Calculated properties

Task: estimate the r2SCAN result for Cs2TeCl4Br2 (101) (#139) (12.2 Å thick).
Answer: E_surf 0.08 J/m²

Q: What does v2-sregTM give for a sheet of PtSe2 (R-3m) (3 layers)?
A: The ionization energy is 5.18 eV.

Q: What does r2SCAN give for TiHfSc4O10 (#38)?
A: The avg. distance from Hf to its 6 NNs is 2.079 angstrom.

Task: estimate the r2SCAN result for a neutral Ga-site vacancy (V_Ga) (site 3 of 3) in Ga3In3As4Sb2 (#6) (supercell of 24 atoms).
Answer: average nearest-neighbor outward relaxation at the defect site -0.508 angstrom and largest displacement of a host atom 2.097 angstrom

Task: estimate the HSE12 result for Pt5Rh (100) (#65) (5.8 Å thick) (remark: doubtful).
Answer: D(E) averaged from about 0.2 eV below to about 0.2 eV above EF 0.699 states/eV per atom

Task: estimate the r2SCAN+rVV10 result for a neutral Ni antisite on the Cu site (Ni_Cu) in Al2CuNi2 (#160) (35-atom supercell, referenced to the pure elements).
Answer: E_form -0.19 eV

Q: What does BEEF-vdW give for the (001) surface of FeCr2S4 (C2/m) (15.3 Å film)?
A: The D(E) averaged from about 0.2 eV below to about 0.2 eV above EF is 0.553 states/eV per atom, the degree of spin polarisation around EF is 44.95 % and the largest local magnetic moment (spin contribution) is 3.241 μ_B.

Q: What does PBEsol give for SnGe2SeTe2 (010) (#8) (4.2 Å thick)?
A: The E_surf is 0.26 J/m².